DFT results

SiGe:Zn (F-43m, N_Zn = 7.3×10²⁰ cm⁻³, 3.12% of Ge sites), ordered alloy, periodically repeated neutral dopants, lattice constants fixed at the undoped r2SCAN values, no SOC by HSE06 on r2SCAN geometries (remark: not checked against measurements) -> number of free holes contributed by each dopant atom 2, calculated band gap Eg of the undoped host 1.091 eV
bare Ir(111), band of the antisymmetric C-H stretch of CH2 bonded to C and Ir (one mode per cell) at the reacting site after the step Pt(MeCp)Me3 → C9H15Pt* + H* (Pt(MeCp)Me3 dissociates at a C-H bond of the ring's methyl), 1.0 nm² cell by r2SCAN+rVV10 (remark: the product may have lower forms) -> bond length averaged over the stretching bonds 1.089 Å, Cartesian interatomic force constant along the bond 31.0 eV/Å²
the gas-phase dissociation TeMe(NHtBu) → Te(NHtBu) + CH3 by PBE0-D3(BJ)//ωB97X-D3(BJ) (remark: not checked against measurements) -> bond dissociation energy at 0 K 2.11 eV
reaction AlCpCl* → Al(Cp)* + Cl* on Al-terminated Ni2Al3(10-11) by rev-vdW-DF2 (remark: this method missed its lab check; the saddle has no imaginary mode on a rigid slab; the saddle is mainly another motion than the bond's breaking) -> forward activation barrier from the adsorbed reactant 0.18 eV
perovskite-phase SrHfO3 with 1 magnesium and 1 tungsten co-substituted for hafnium in every 8 formula units, lowest-energy arrangement found, stress-free relaxation, SG P-1, pseudocubic axes chosen so a ≤ b ≤ c, single domain at 0 K with strain fixed by r2SCAN+rVV10 with PBEsol's Born charges and ε∞ (remark: this method missed its lab check) -> smallest principal static dielectric constant εs,min 27.2, principal static dielectric constant ε2 (ε1 ≤ ε2 ≤ ε3) 33.5, largest principal component of the total (electronic + ionic) static dielectric tensor 43.3
CH3CH(CH3)NCHCH3* → CH3CH(CH3)NCCH3* + H* step on the (001) face of Al/Cu-terminated η2-CuAl, indexed with b < c < a by harmonic transition-state theory on optB88-vdW//rev-vdW-DF2 (remark: the same calculation in rev-vdW-DF2 missed its lab check on barriers) -> log10 k_fwd (s⁻¹) at 200 °C 10.0, log10 k_fwd (s⁻¹) at 300 °C 10.6, log10 k_fwd (s⁻¹) at 400 °C 11.0, log10(k_rev/s⁻¹) at 300 °C, per site at unit coverages 9.2, common logarithm of the reaction probability per molecule striking the surface from the gas at 300 °C 0.0
rutile SnO2 (P42/mnm), Cu on Sn's site, net spin 3 μB at charge 0 and 2 μB at charge -1 by HISS (remark: the spin is unsure; this method missed its lab check) -> ε(-1/0) − Ev 1.44 eV, Ec − ε(-1/0) 2.61 eV
near-interface oxygen vacancy in a-HfO2/a-SiO2, structural model 2, 5.3 Å into the amorphous SiO2 from interface 1, total charge 0, reaction: Si-Si + H2 → Si-H + H-Si by r2SCAN + harmonic transition-state theory (remark: one path at one site in one model; only H's modes are counted; no tunnelling; not checked against measurements) -> kf,H/kf,D at 125 °C 1.7, kf,H/kf,D at 400 °C 1.8, KIE (kH/kD) of the reverse reaction at 125 °C 2.5, KIE (kH/kD) of the reverse reaction at 400 °C 1.9